Simulation summary

## cobalt monoaluminide (Pm-3m, #221), sheared along [1-11] on (110), cell otherwise free to relax
r2SCAN meta-GGA results
remark: run without spin, though a magnetic state lies lower at the highest stress
minimum Co–Co distance at maximum stress among atoms that are neighbors in the unstrained crystal: 2.62 Å
longest Co–Co bond length at peak stress (bonds as defined in the unstrained crystal): 3.26 Å
minimum Al–Al distance at maximum stress among atoms that are neighbors in the unstrained crystal: 2.62 Å
longest Al–Al bond length at peak stress (bonds as defined in the unstrained crystal): 3.26 Å
shortest Co–Al bond length at peak stress among bonds present in the unstrained crystal: 2.42 Å
maximum Co–Al bond length at peak stress (bonds as defined in the unstrained crystal): 2.61 Å

## Co (P63/mmc), in tension along [10-11], other stresses relaxed
DFT (PBEsol) results
minimum Co–Co distance at maximum stress among atoms that are neighbors in the unstrained crystal: 2.39 Å
longest Co–Co bond length at peak stress (bonds as defined in the unstrained crystal): 2.66 Å